DFT results

Cd2Pt3S8 (cadmium platinum sulfide) [R-3m] / DFT (r2SCAN) / crystal density 6.60 g/cm³ / cohesion energy 3.68 eV atom⁻¹
ReMnB4 (rhenium manganese boride) [Pmma] / DFT (r2SCAN) / crystal density 9.30 g/cm³ / energy relative to competing phases 73 meV atom⁻¹ / cohesion energy 6.20 eV atom⁻¹ / total density of states (TDOS) at E_F 0.19 per eV per atom
intermetallic MnAg3In2 [Pm] / DFT-PBEsol / crystal density 9.42 g/cm³ / energy relative to competing phases 149 meV atom⁻¹ / total density of states (TDOS) at E_F 0.29 per eV per atom
PbSnTe2 (lead tin telluride) [P21/m] / r²SCAN+rVV10 / crystal density 7.27 g/cm³ / energy relative to competing phases 36 meV atom⁻¹ / cohesion energy 3.24 eV atom⁻¹
Ba2SeF2 [I4/mmm] / r²SCAN+rVV10 / crystal density 5.42 g/cm³ / energy relative to competing phases 15 meV atom⁻¹ / cohesion energy 5.26 eV atom⁻¹
MgZnVO4 [Imma] / DFT (r2SCAN) / crystal density 4.67 g/cm³ / energy relative to competing phases 5 meV atom⁻¹ / cohesion energy 5.23 eV atom⁻¹
YTeF [P-6m2] / r²SCAN+rVV10 / crystal density 6.25 g/cm³ / energy relative to competing phases 50 meV atom⁻¹ / cohesion energy 5.48 eV atom⁻¹
Ba3Cu2O [P-6m2] / r²SCAN+rVV10 / crystal density 5.45 g/cm³ / cohesion energy 3.81 eV atom⁻¹